First-principles data

EuBeSiO4 in P63
functional: r2SCAN
density: 5.02 g/cm³
energy above competing phases: 7 meV/atom
cohesive energy: 6.28 eV/atom